According to LAK + Landauer transport, Ru substituting for Al at the Σ3 (112)[1-10] symmetric tilt grain boundary in CsCl-type NiAl (4.98 solute atoms per nm²) (remark: the same calculation in r2SCAN missed its lab check on pure metals' clean boundaries; a lower, rearranged form isn't counted; the solute changed the boundary's structure; may not be converged) has a solute-induced increase in specific grain boundary resistance of 0.734 fΩ m², an area-specific resistance of 1.04 fΩ m², a mean electron reflectivity of 52.1 % and a Landauer conductance per unit area of 0.5011 ×10¹⁵ S/m².
At the r2SCAN + Landauer transport level, Al solutes at the coherent Σ3 (112) twin, tilt axis [1-10], in bcc Mo (substituting for Mo, 8.22 solute atoms per nm²) (remark: this method missed its lab check on pure metals' clean boundaries; the solute hardly binds there; the solute's site lies off the boundary plane; may not be converged) shows a solute-induced increase in specific grain boundary resistance of 0.443 fΩ m², an area-specific resistance of 1.10 fΩ m², a mean electron reflectivity of 57.0 % and a Landauer conductance per unit area of 0.5161 ×10¹⁵ S/m².
At the LAK + Landauer transport level, the Si-on-Al substitutional defect at a CsCl-type RuAl Σ5 (210)[001] symmetric tilt CSL boundary (0.84 solute atoms per nm²) (remark: the same calculation in r2SCAN missed its lab check on pure metals' clean boundaries; may not be converged) shows a solute-induced increase in specific grain boundary resistance of 0.12 fΩ m², an area-specific resistance of 2.07 fΩ m², a mean electron reflectivity of 73.3 % and a Landauer conductance per unit area of 0.3544 ×10¹⁵ S/m².
According to PBEsol + Landauer transport, Cl in the core of the Σ13 (431)[-111] STGB in FCC Cu (substituting for Cu, 3.07 solute atoms per nm²) (remark: the same calculation in r2SCAN missed its lab check on pure metals' clean boundaries; may not be converged) has a solute-induced increase in specific grain boundary resistance of 0.48 fΩ m², an area-specific resistance of 0.621 fΩ m², a mean electron reflectivity of 41.8 % and a Landauer conductance per unit area of 0.6733 ×10¹⁵ S/m².
At the LAK + Landauer transport level, Si at the (10-13)[1-210] symmetric tilt grain boundary in hcp Ru (substituting for Ru, 4.5 solute atoms per nm²) (remark: the same calculation in r2SCAN missed its lab check on pure metals' clean boundaries; may not be converged) shows a solute-induced increase in specific grain boundary resistance of 0.344 fΩ m², an area-specific resistance of 0.662 fΩ m², a mean electron reflectivity of 53.9 % and a Landauer conductance per unit area of 0.8143 ×10¹⁵ S/m².
At the PBEsol + Landauer transport level, Cl substituting for Si at the Σ9 (221)[1-10] symmetric tilt grain boundary in fluorite CoSi2 (2.36 solute atoms per nm²) (remark: the same calculation in r2SCAN missed its lab check on pure metals' clean boundaries; may not be converged) shows a solute-induced increase in specific grain boundary resistance of -0.18 fΩ m², an area-specific resistance of 1.71 fΩ m², a mean electron reflectivity of 58.4 % and a Landauer conductance per unit area of 0.3409 ×10¹⁵ S/m².
According to r2SCAN + Landauer transport, Sc at the Σ11 (113) symmetric tilt boundary about [1-10] in fcc Ir (substituting for Ir, 1.17 solute atoms per nm²) (remark: this method missed its lab check on pure metals' clean boundaries; may not be converged) has a solute-induced increase in specific grain boundary resistance of 0.094 fΩ m², an area-specific resistance of 0.379 fΩ m², a mean electron reflectivity of 43.6 % and a Landauer conductance per unit area of 1.150 ×10¹⁵ S/m².
According to PBEsol + Landauer transport, Ru at the Σ11 (113) symmetric tilt boundary about [1-10] in fcc Rh (substituting for Rh, 1.19 solute atoms per nm²) (remark: the same calculation in r2SCAN missed its lab check on pure metals' clean boundaries; the solute hardly binds there; the solute's site lies off the boundary plane; may not be converged) has a solute-induced increase in specific grain boundary resistance of 0.013 fΩ m², an area-specific resistance of 0.214 fΩ m², a mean electron reflectivity of 33.5 % and a Landauer conductance per unit area of 1.561 ×10¹⁵ S/m².
At the LAK + Landauer transport level, C at the Σ7 (321) symmetric tilt boundary with a [-111] tilt axis in bcc tungsten (interstitial, 2.66 solute atoms per nm²) (remark: the same calculation in r2SCAN missed its lab check on pure metals' clean boundaries; may not be converged) shows a solute-induced increase in specific grain boundary resistance of 0.25 fΩ m², an area-specific resistance of 1.62 fΩ m², a mean electron reflectivity of 54.0 % and a Landauer conductance per unit area of 0.3333 ×10¹⁵ S/m².
At the PBEsol + Landauer transport level, Mg substituting for Sc at the Σ5 (210)[001] symmetric tilt grain boundary in L12 Al3Sc (2.68 solute atoms per nm²) (remark: the same calculation in r2SCAN missed its lab check on pure metals' clean boundaries; may not be converged) shows a solute-induced increase in specific grain boundary resistance of 0.64 fΩ m², an area-specific resistance of 2.12 fΩ m², a mean electron reflectivity of 55.1 % and a Landauer conductance per unit area of 0.2597 ×10¹⁵ S/m².
According to LAK + Landauer transport, a C11b MoSi2 bicrystal with P-for-Mo substitution at its (112)[1-10] symmetric tilt boundary (4.89 solute atoms per nm²) (remark: the same calculation in r2SCAN missed its lab check on pure metals' clean boundaries; may not be converged; sensitive to the cell, as the crystal has few channels) has a solute-induced increase in specific grain boundary resistance of 8.1 fΩ m², an area-specific resistance of 24.5 fΩ m², a mean electron reflectivity of 74.0 % and a Landauer conductance per unit area of 0.03021 ×10¹⁵ S/m².